r2SCAN+U gives Ca2Mo3O8 [P-1, #2] an average electron effective mass of 19.00 m_0.

r²SCAN gives Mn3Rh4Sb [I4/mmm, #139] a real part of the dielectric function at 633 nm of 3.2 and an imaginary permittivity ε″ at 633 nm of 20.

r²SCAN predicts that Rh4Sn3Te [Pm, #6] has an elastic stiffness constant C44 of 59.4 GPa, an elastic stiffness constant C55 of 87.3 GPa, an elastic stiffness constant C66 of 92.8 GPa, an elastic stiffness constant C15 of 2.8 GPa, an elastic stiffness constant C25 of -1.6 GPa and an elastic stiffness constant C35 of -1.9 GPa.

r²SCAN predicts that Sc3NbCo8 [R3m, #160] has a minimum Co–Co interatomic distance of 2.40 angstrom, a NN Nb–Co separation of 2.81 angstrom and a NN Sc–Co separation of 2.81 angstrom.

r2SCAN+rVV10 predicts that La4BiSb3 [I4/mmm, #139] has an elastic stiffness constant C11 of 138 GPa, an elastic stiffness constant C12 of 15.4 GPa, an elastic stiffness constant C13 of 15.5 GPa, an elastic stiffness constant C33 of 138 GPa, an elastic stiffness constant C44 of 21.1 GPa and an elastic stiffness constant C66 of 21.1 GPa.

r²SCAN predicts that Ba2ScZn3Sn4 [P-4m2, #115] has an elastic stiffness constant C11 of 75.8 GPa, an elastic stiffness constant C12 of 36.7 GPa, an elastic stiffness constant C13 of 34.0 GPa, an elastic stiffness constant C33 of 80.6 GPa, an elastic stiffness constant C44 of 37.9 GPa and an elastic stiffness constant C66 of 28.8 GPa.

r²SCAN predicts that LaY2Mg3Ir3 [Amm2, #38] has an elastic stiffness constant C11 of 136 GPa, an elastic stiffness constant C12 of 74.8 GPa, an elastic stiffness constant C13 of 80.1 GPa, an elastic stiffness constant C22 of 142 GPa, an elastic stiffness constant C23 of 62.5 GPa and an elastic stiffness constant C33 of 128 GPa.

r²SCAN predicts that TbNb6Sn6 [P6/mmm] has an interband imaginary permittivity ε″ at 3 eV of 15 and an interband imaginary permittivity ε″ at 5 eV of 14.

r²SCAN gives CeCr2Si2C [P4/mmm, #123] a barycentre of the filled part of the Si 3p band referenced to the Fermi energy of -3.46 eV, a C 2p orbital occupancy per atom of 3.1 and a barycentre of the filled part of the C 2p band referenced to the Fermi energy of -4.21 eV.

r²SCAN predicts that CaPd4Ag [F-43m, #216] has an interband imaginary permittivity ε″ at 0.5 eV of 104, an interband imaginary permittivity ε″ at 0.75 eV of 55, an interband imaginary permittivity ε″ at 1 eV of 38, an interband imaginary permittivity ε″ at 1.25 eV of 23, an interband imaginary permittivity ε″ at 1.5 eV of 19 and an interband imaginary permittivity ε″ at 2 eV of 14.

r2SCAN+U gives CaMn2(P2O7)2 [P1, #1] an elastic stiffness constant C24 of -0.9 GPa, an elastic stiffness constant C25 of -11.3 GPa, an elastic stiffness constant C26 of -18.9 GPa, an elastic stiffness constant C34 of 1.6 GPa, an elastic stiffness constant C35 of -11.3 GPa and an elastic stiffness constant C36 of -3.6 GPa.

r²SCAN predicts that Sc4Ir2Pd [R-3m] has an interband imaginary permittivity ε″ at 0.5 eV of 28, an interband imaginary permittivity ε″ at 0.75 eV of 22, an interband imaginary permittivity ε″ at 1 eV of 26, an interband imaginary permittivity ε″ at 1.25 eV of 20, an interband imaginary permittivity ε″ at 1.5 eV of 24 and an interband imaginary permittivity ε″ at 2 eV of 19.

r2SCAN+U predicts that Ni2CoV2O8 [Cmce, #64] has an E_f of -1.9 eV/atom.

r²SCAN predicts that Nb4Ir5In [P4/mmm, #123] has an EFG tensor eigenvalue Vzz for In of -2.87 ×10²¹ V/m², an asymmetry parameter of the electric field gradient at In of 0.00, an abs(CQ) for In of 53.5 MHz and a maximum indium nuclear quadrupole resonance (NQR) frequency of 8.92 MHz.

r2SCAN+rVV10 predicts that Cs2PbMgI6 [Fm-3m, #225] has an average electron effective mass of 0.28 m_0.

r²SCAN predicts that Zr5Pb3Se [P6_3/mcm, #193] has an EFG tensor eigenvalue Vzz for Pb of 25.6 ×10²¹ V/m², an asymmetry parameter of the electric field gradient at Pb of 0.53, an EFG tensor eigenvalue Vzz for Se of -6.98 ×10²¹ V/m² and an asymmetry parameter of the electric field gradient at Se of 0.00.